{"compound": "Si(111), with one OH on each top Si atom", "system": "reaction O-H* + AlMe3 → O-AlMe2* + CH4 (first ligand exchange), 1.15 nm² cell", "method": "transition-state theory on HSE06-D3(BJ)//r2SCAN+rVV10 with a CCSD(T) cluster correction", "remark": "r2SCAN+rVV10 missed its lab check on barriers", "base-10 logarithm of the forward reaction rate (s⁻¹ per vacant site) for the gaseous reactant at 1 Torr and 300 °C": 4.0, "base-10 logarithm of the forward reaction rate (s⁻¹ per vacant site) for the gaseous reactant at 1 Torr and 400 °C": 3.3, "lg(k/s⁻¹) for passage over the barrier from the adsorbed state at 100 °C": 5.7, "lg(k/s⁻¹) for passage over the barrier from the adsorbed state at 200 °C": 7.2, "lg(k/s⁻¹) for passage over the barrier from the adsorbed state at 300 °C": 8.2, "lg(k/s⁻¹) for passage over the barrier from the adsorbed state at 400 °C": 8.9}
{"compound": "otherwise Cl-saturated Ge(001)(2×1)", "system": "reaction SiCl4(g) → SiCl3* + Cl* (dissociative adsorption) at the two atoms of one dimer (bare Ge and bare Ge), 2.56 nm² surface cell", "method": "transition-state theory on rev-vdW-DF2//r2SCAN+rVV10", "remark": "r2SCAN+rVV10 missed its lab check on barriers", "log₁₀ of the rate of crossing the barrier from the gas, per free site, in s⁻¹, at p = 1 Torr and T = 300 °C": -2.7, "log₁₀ of the rate of crossing the barrier from the gas, per free site, in s⁻¹, at p = 1 Torr and T = 400 °C": -2.1, "log₁₀ of the rate of crossing the barrier from the gas, per free site, in s⁻¹, at p = 1 Torr and T = 500 °C": -1.6, "common logarithm of the rate constant in s⁻¹ for the adsorbed reactant to cross the barrier at 300 °C": 3.8, "common logarithm of the rate constant in s⁻¹ for the adsorbed reactant to cross the barrier at 400 °C": 5.0, "common logarithm of the rate constant in s⁻¹ for the adsorbed reactant to cross the barrier at 500 °C": 5.9}
{"compound": "hydroxylated α-cristobalite SiO2(101) with 4.9 single silanols per nm²", "system": "reaction O-ZnMe* + H → O-Zn(CH2)* + H2 (hydrogen abstraction by a radical; following O-H* + ZnMe2 → O-ZnMe* + CH4; the grafted Zn is bonded to one O of the surface), 1.63 nm² surface cell", "method": "transition-state theory on RPBE//r2SCAN+rVV10", "remark": "not checked against measurements", "log₁₀ of the rate of crossing the barrier from the gas, per free site, in s⁻¹, at p = 1 Torr and T = 100 °C": 1.2, "log₁₀ of the rate of crossing the barrier from the gas, per free site, in s⁻¹, at p = 1 Torr and T = 200 °C": 1.9, "log₁₀ of the rate of crossing the barrier from the gas, per free site, in s⁻¹, at p = 1 Torr and T = 300 °C": 2.4, "log₁₀ of the rate of crossing the barrier from the gas, per free site, in s⁻¹, at p = 1 Torr and T = 400 °C": 2.7}